Q: What does hybrid DFT (HSE06) give for O_i in amorphous InGaZnO<sub>4</sub> generated with a cooling rate of 270 K/ps (at a site where it rests at charge 0 as a peroxide ion, with O bonded to Zn at 2.00 Å, In at 2.07 Å, Ga at 2.30 Å, and O bonded to Ga at 1.95 Å, In at 2.31 Å, In at 2.56 Å) (remark: a learned potential made the glass; not checked against measurements, and a related check on crystals missed; a single hole may be bound too weakly; one site in one model)?
A: The (0/1−) level's depth below the conduction band minimum is 0.74 eV and the acceptor ionization energy (0/1−) is 1.86 eV.

Task: estimate the r2SCAN+rVV10 result for antipolar orthorhombic (Pbca) Hf0.5Zr0.5O2 with Gd on 12.5% of the cation sites, Si on 6.25% of the cation sites and compensating vacancies on 3.12% of the O sites (stress-free, one quasi-random Hf13Zr13Gd4Si2O62 cell).
Answer: ECN(Si) 4.3, average bond length of Si 1.706 Å, ECN(O) 3.0 and average bond length of O 2.087 Å